DFT results

With MS-PBEl, we obtain for Zn4Pd3Mg2(0 1 0) surface in C2/m, No. 12 (3.9 Å film) a workfunction of 3.26 eV.

Calculations on GaZnCuIr(1 0 0) surface in I-4m2, No. 119 (3.8 Å film) with vdW-DF-C09 (remark: doubtful) yield a workfunction of 4.20 eV.

With LDA, we obtain for a (010)-oriented slab of Rh5V (about 11 Å thick, with Ru for the outermost Rh) a workfunction of 5.06 eV.

Calculations on Bi2Y2Ba2S(1 0 0) surface in I4/mmm, No. 139 (5.2 Å film) with PBEsol yield a workfunction of 2.37 eV.

With PBEsol+SOC, we obtain for the (10-11) surface of Co in P6/mmm (9.8 Å film) a workfunction of 5.00 eV. In the lab, Co (phase not stated) shows a work function of 5 eV (typical literature value).

Calculations on Pt2Co(1 1 0) surface in I41/amd, No. 141 (6.7 Å film) with PBEsol yield a workfunction of 4.95 eV.

With PBEsol, we obtain for Al2Co5Ti3(1 1 0) surface in P4/mmm, No. 123 (8.2 Å film) a workfunction of 4.44 eV.

Calculations on Ga2Cu2ZrY(11-20) surface in P-6m2, No. 187 (6.4 Å film) with PBEsol yield a workfunction of 4.17 eV.

Calculations on WHfSi(1 0 0) surface in Pnma, No. 62 (6.9 Å film) with PBEsol yield a workfunction of 3.50 eV.

With SG4, we obtain for ordered In0.5Ga0.5As(1 1 0) surface in Amm2, No. 38 (8.7 Å film) a workfunction of 4.20 eV.

With r2SCAN, we obtain for Pd3ZrSc2(1 1 0) surface in P4/mmm, No. 123 (6.8 Å film) a workfunction of 3.63 eV.

With HSE06, we obtain for SnAs(10-10) surface in P63/mmc, No. 194 (10.3 Å film) a workfunction of 4.88 eV.

With r2SCAN, we obtain for Zn2Cu3Mg(10-10) surface in P63/mmc, No. 194 (7.2 Å film) a workfunction of 4.43 eV.

With HSE06, we obtain for a (10-10)-oriented slab of BiMg5 (about 8 Å thick ({11-20} on the underlying hexagonal axes)) a workfunction of 3.40 eV.

Calculations on an atomically thin sheet of Sn2NbS6 in C2/m, No. 12 (2 layers) with SOGGA yield a workfunction of 5.63 eV.

With LDA, we obtain for the (001) surface of HfCoSi in Pnma (14.0 Å film) a workfunction of 3.91 eV.